Calculated properties

1. the insertion of SiH(NH2) into H3CH2Si-SH: OrbMol (a learned potential, on PBE0 structures) BE of the complex 18.18 kJ/mol, ΔE‡_ins 31.32 kJ/mol, reaction energy ΔE -145.14 kJ/mol
2. Sn for Ge in plane 2 (site 4, with 1 Ti, 3 Ge and 1 Si as neighbours) at a contact of amorphous Ti0.33(Si,Ge)0.67 on Si0.5Ge0.5, sample 4: HSE06 with spin–orbit coupling dopant segregation energy referenced to the bulk 0.0336 eV, electron SBH shift -0.00443 eV
3. Si diffusion jump along the Si³⁺-O-Si⁴⁺ linkage at the +3.2% strained Si(110)/SiO2 interface (model C, across 12, ∠Si-O-Si = 136°): PET-MAD (a learned potential) energy of formation relative to the atom in the silicon crystal 4.21 eV, reaction energy of the hop -0.428 eV
4. a Σ13(134) grain boundary in Rh: LDA (SIESTA, unrelaxed, basis: double-ζ polarised) RA 0.4346 fΩ m²
5. Sn substituting for Si in plane 4 (site 1, 4 Si neighbors) at the a-Pt0.50Si0.50/Si interface, sample 3: HSE06 with spin–orbit coupling dopant segregation energy referenced to the bulk 0.0833 eV, electron SBH shift 0.00213 eV
6. B for Si in plane 4 (site 1, with 2 Ge and 2 Si as neighbours) at a contact of amorphous Ti0.50(Si,Ge)0.50 on Si0.5Ge0.5, sample 14: PET-MAD (a learned potential, unrelaxed) dopant segregation energy referenced to the bulk -0.0387 eV
7. Σ3(111) GB in Cu with a vacancy at the large-volume site and S substituting for Cu at the small-volume site, in a 3× supercell: r2SCAN (our DFT code, on a learned potential's structure, mesh ang: 32) segregation energy normalized by the number of defects -0.218 eV, grain boundary energy 0.723 J m-2
8. ruthenium (10-11) grain boundary co-doped with fluorine (interstitial site 1) and silicon (tight substitutional site): PET-MAD (a learned potential) segregation energy normalized by the number of defects -0.656 eV, grain boundary energy -1.20 J m-2, excess volume per unit area 2.15 Å
9. O2 on Mo(110) with 3/4 ML O*: PET-MAD (a learned potential) energy barrier for O2 dissociation 0.00 eV, dissociative adsorption energy of O2 -8.38 eV
10. O/Cu(1 ML)/Rh/Ru(0001) (ε = +3%): PET-MAD (a learned potential) adsorption energy E_ads of O at 1/4 monolayer -3.06 eV, differential O adsorption energy from 1/4 to 1/2 ML -2.18 eV, differential O adsorption energy from 1/2 to 1 ML -0.771 eV, ν⊥(O) at 1/4 ML 351 1/cm
11. O* on Y_ML/Pb/Y(0001): PET-MAD (a learned potential) adsorption energy E_ads of O at 1/4 monolayer -7.79 eV, differential O adsorption energy from 1/4 to 1/2 ML -7.58 eV, differential O adsorption energy from 1/2 to 1 ML -7.51 eV, ν⊥(O) at 1/4 ML 325 1/cm
12. a Σ13(134) grain boundary in Ir with H in hole 2 and H in hole 3 and P for its roomy atom and Si for its tight atom: PET-MAD (a learned potential) segregation energy normalized by the number of defects -0.63 eV, grain boundary energy 0.62 J m-2, excess volume per unit area 1.06 Å
13. O2 on monolayer rhenium supported on ruthenium (0001) at a strain of -2.95% and an oxygen coverage of 3/4 monolayer: BEEF-vdW (Quantum ESPRESSO) (remark: may be unconverged) initial work function before O2 adsorbs 6.66 eV
14. Σ5(310) copper grain boundary with the atom at its most crowded site removed: r2SCAN meta-GGA segregation energy normalized by the number of defects -0.452 eV, grain boundary energy 1.54 J m-2, excess volume per unit area 0.461 Å, RA 0.1644 fΩ m²
15. Se for Si in the film (site 2, with 5 Ti and 2 Si as neighbours) at a contact of amorphous Ti0.50Si0.50 on Si, wide sample 4: a tunnelling model on HSE06 with spin–orbit coupling base-10 logarithm of the contact resistivity in Ω·cm² -9.25
16. Σ = 9 (221) CSL boundary in copper containing C interstitials at sites 1 and 3, O in place of the loosely packed host atom and S in place of the tightly packed one: r2SCAN meta-GGA segregation energy normalized by the number of defects -0.636 eV, grain boundary energy -1.26 J m-2, excess volume per unit area 2.32 Å, RA 1.811 fΩ m²
17. In for Si in plane 1 (site 2, with 1 Ti, 2 Ge and 2 Si as neighbours) at a contact of amorphous Ti0.33(Si,Ge)0.67 on Si0.5Ge0.5, sample 2: r2SCAN (VASP, relaxed) dopant segregation energy referenced to the bulk -0.601 eV, electron SBH shift 0.0665 eV, volume change on adding the dopant 7.65 Å³
18. N hopping along C(for Si¹⁺)-Al(for Si³⁺)-O at a Si(111)/SiO2 interface, model A (entry 29: Si-Si 2.34 Å, Si-O-Si 136°) at -1.2% strain: PET-MAD (a learned potential) energy of formation relative to the atom in the silicon crystal -2.42 eV, reaction energy of the hop 6.11 eV
19. Ga substituting for Ge in plane 4 (site 1, 4 Ge neighbors) at the a-Ti0.50Ge0.50/Ge interface, sample 2: PET-MAD (a learned potential, unrelaxed) dopant segregation energy referenced to the bulk 0.136 eV
20. atomic oxygen on the Co(0001) surface following a 3 L O2 exposure at 300 K: kinetic Monte Carlo on the mean of r2SCAN and BEEF-vdW (remark: a bulk oxide is more stable) O coverage 0.31 ML
21. Al at void site 1 (no neighbors) in the film of an a-Ti0.50(Si,Ge)0.50/Si0.5Ge0.5 contact (sample 17): r2SCAN (VASP, relaxed) dopant segregation energy referenced to the bulk -1.07 eV, electron SBH shift -0.00605 eV, volume change on adding the dopant 1.10 Å³
22. As for Si in plane 4 (site 2, with 4 Si as neighbours) at a contact of amorphous Co0.50Si0.50 on Si, sample 2: r2SCAN meta-GGA volume change on adding the dopant 2.50 Å³, residual energy (dopant removed) 0.00022 eV, magnitude of the volume change remaining once the dopant is removed 0.21 Å³
23. Na migration along O–Sb–O (Sb substituting for Si⁴⁺) in amorphous SiO2 (model D, site 14, Si–O–Si angles 115° and 120°): PET-MAD (a learned potential) energy of formation relative to the atom in the silicon crystal -1.70 eV, reaction energy of the hop -2.77 eV
24. Σ9(114) GB in W (model 2) with Si replacing the W atom at the expanded site: r2SCAN meta-GGA segregation energy normalized by the number of defects -0.259 eV, grain boundary energy 2.96 J m-2, excess volume per unit area 0.748 Å, RA 1.596 fΩ m²